Simulation summary

We ran r2SCAN on an O atom (bonded to 1 In and 3 Zn; 3.60 Å from the defect) at an O vacancy with one H 4.0 Å away (charge -1; as H on metal; the missing O was bonded to 2 In and 2 Zn; the metals nearest to the vacant site are Ga at 1.6 Å, In at 1.6 Å, Zn at 2.1 Å, Ga at 3.2 Å and Zn at 3.4 Å) in amorphous phase of In-Ga-Zn-O with 3:1:1 cation stoichiometry (remark: such values missed their lab check; a learned potential made the glass; it may ionize in a larger cell; metals trap two of the electrons, and in HSE06 such forms are almost never as stable as charge +1; the sign means little, as η is near 1) and found that its quadrupole coupling C_Q of ¹⁷O is -0.91 MHz and its field-gradient asymmetry η is 0.98.

We ran PBE0-D3(BJ)//ωB97X-D3(BJ) on the gas-phase protolysis Ta(CH3)2(NH2)Cl2 + NH3 → Ta(CH3)(NH2)2Cl2 + CH4 (remark: the same calculation in ωB97M-V missed its lab check on transition metals' reaction enthalpies) and found that its reaction enthalpy at 298 K is -102.1 kJ/mol.

When an F atom (bonded to Hf of the surface) of reacted TaF5 (split into F4Ta (on Hf and O) and F (on Hf)) on pristine monoclinic HfO₂(1̄11) (coverage 0.76 per nm²) is calculated with PBEsol ΔSCF on r²SCAN+rVV10 geometries (remark: its lab check passed, but had no case like this; other products may be lower), the core-level F 1s binding energy (from the vacuum level of the adsorbate-free surface, calibrated to one measured line) is 689.22 eV.

When the reaction H2S → SH* + H* (dissociative adsorption) on GaAs(110) surface without adsorbates (1.35 nm² cell) is calculated with transition-state theory on ωB97M-V//r²SCAN+rVV10 (remark: r2SCAN+rVV10 missed its lab check on barriers), the log10 of the rate constant of crossing the barrier in s⁻¹ (from the adsorbed state, 300 °C) is 3.1 and the log10 of the rate constant of crossing the barrier in s⁻¹ (from the adsorbed state, 400 °C) is 4.6.

We ran LAK on r²SCAN geometries on tetragonal SnO₂ (P42/mnm) with 3.12% of the O atoms replaced by Se (1.7×10²¹ cm⁻³) (periodic array of neutral dopants, at the undoped r2SCAN lattice, site symmetry m, no spin-orbit coupling) (remark: not checked against measurements; another form is close in energy, and other methods may prefer it) and found that its theoretical mean energy of the second-lowest impurity band in the gap (above the valence band edge) is 0.75 eV, its theoretical bottom of the second-lowest impurity band in the gap (above the valence band edge) is 0.72 eV, its theoretical top of the second-lowest impurity band in the gap (above the valence band edge) is 0.79 eV, its filling of the second-lowest impurity band in the gap is 100 %, its share on Se of the second-lowest impurity band in the gap is 45 % and its share on Se's neighbors of the second-lowest impurity band in the gap is 5 %.

When a 2-atom Fe cluster on monolayer MoTe2 (lowest form found, unreacted with the surface) is calculated with HSE06+D3(BJ)//r²SCAN+rVV10 (remark: the same calculation in r2SCAN+rVV10 missed its lab check; an atom lies within the surface; includes the cost of raising sunken adatoms to the surface; rests on an intact structure that is metastable against reacting with the surface), the binding energy per atom against isolated adatoms (positive if bound) is -0.92 eV and the energy to detach one atom as an isolated adatom is -1.84 eV.

We ran HSE06//r²SCAN+rVV10 on the reaction H(surface) + 1/2 Br2(g) → Br(surface) + 1/2 H2(g) on 4H-SiC(000-1), with one H on each top C atom, after replacing 3.1 H per nm² by Br (0.98 nm² cell) (remark: r2SCAN+rVV10 missed its lab check on metals; on the hexagonally stacked one of this polytype's two terraces) and found that its mean reaction energy (from zero up to this coverage) is 0.27 eV.

When the reaction Si-C + CH3OH → Si-OCH3 + H-C of one molecule with one Si-C bond in organosilicate glass (SiCOH) with CH2 as a quarter of its bridges (modelled as Si32C16O48H32) (at one 1.88 Å bond picked as typical, with the attacked Si bonded to 2 O and 2 C, and the leaving C to 2 H and 2 Si at angles of 107°, 108° and 118° to the bond) is calculated with transition-state theory on r²SCAN+rVV10 (remark: not checked against measurements; the glass is a bond-switching model; no tunnelling or back reaction), the log10 of the prefactor in s⁻¹ (including the zero-point term, 25 °C) is 13.6, the log10 of the rate constant in s⁻¹ (once the molecule is beside the bond, 400 °C) is -6.0, the log10 of the rate per bond in s⁻¹ (in equilibrium with the gas at 1 bar, 400 °C) is -9.2, the log10 of the prefactor in s⁻¹ (including the zero-point term, 400 °C) is 12.4, the log10 of the rate constant in s⁻¹ (once the molecule is beside the bond, 900 °C) is 1.5 and the log10 of the rate per bond in s⁻¹ (in equilibrium with the gas at 1 bar, 900 °C) is -3.2.

When rs-Zn₀.₆₇Mg₀.₃₃O with 12.5% Y and 6.25% charge-compensating vacancies on the cation sites (stress-free, one quasi-random Zn23Mg16Y6O48 cell) is calculated with PBEsol (remark: the same calculation in r2SCAN+rVV10 missed its lab check), the energy relative to the wurtzite phase is -25.0 meV per formula unit.

When the Pt(111)/Pca2_1-Hf₀.₅Zr₀.₅O₂(111)/Pt(111) junction in short circuit (6 cation planes thick, ordered alloy, fcc Pt strained to fit the film, abrupt single-domain model, polarization counted from cubic fluorite, with 1/2 O removed and 1/2 N added for each outermost cation at its top interface, polarized toward the top interface, at the interface that the polarization points away from) is calculated with r²SCAN+rVV10 (remark: not checked against measurements; an electrode reconstructed), the distance from the film's outermost cations to the electrode's first plane is 3.01 Å, the buckling of the electrode's first plane is 0.16 Å, the Bader charge of the nearer half of the electrode is 0.31 e/nm², the mean Bader charge of the film's outermost O is -1.21 e and the greatest height of the film's O beyond its outermost cations is 1.08 Å.

When a molybdenum atom occupying a magnesium lattice site (Mo_Mg) in ordered Mg₀.₂₅Zn₀.₇₅Se in P4̄3m, no. 215 (an ordered alloy) is calculated with DD-RSH-CAM, the distance from the Mo atom to its nearest neighbour, Se (charge +2) is 2.42 Å, the displacement of the Mo atom from the lattice site (charge +2) is 0.02 Å, the distance from the Mo atom to its nearest neighbour, Se (charge +1) is 2.50 Å, the displacement of the Mo atom from the lattice site (charge +1) is 0.17 Å, the distance from the Mo atom to its nearest neighbour, Se (charge 0) is 2.59 Å and the displacement of the Mo atom from the lattice site (charge 0) is 0.00 Å.

We ran HSE06 on a fluorine atom occupying an oxygen lattice site (F_O) in sinoite (Si₂N₂O) (net spin 0 μB at charge +1 and 1 μB at charge 0) (remark: one charge is never the lowest (negative U); such energies were too low in their lab check) and found that its vertical photoionization energy (electron release from charge 0) is 4.72 eV and its vertical emission energy if radiative (hole capture at charge 0) is 1.88 eV.